compound, space group, case, theory, remark, lattice constant a [Å], lattice constant b [Å]
Pb2FeNbO6, Pmm2, "N substituting for O (next to 2 Nb), 8.33% N", DFT-PBEsol, not the ground state, 3.975, 7.835